Computed values

- cobalt monoxide (CoO) [C2221, no. 20]: r2SCAN+U density 6.41 g/cm³; vs measured: CoO (Fm-3m): density = 6.44 g/cm³ (single crystal, 298 K)
- VCrGaN [Pnma, no. 62]: r²SCAN density 6.63 g/cm³, energy above competing phases 77 meV/atom, cohesive energy 4.61 eV/atom, states at Fermi level 0.51 per eV per atom
- SrIrAs [I41md, no. 109]: r²SCAN density 8.66 g/cm³, energy above competing phases 77 meV/atom, cohesive energy 4.75 eV/atom, states at Fermi level 0.48 per eV per atom
- Sm2Mn2Co15 [R-3m, no. 166]: r²SCAN density 8.67 g/cm³, energy above competing phases 8 meV/atom, states at Fermi level 0.59 per eV per atom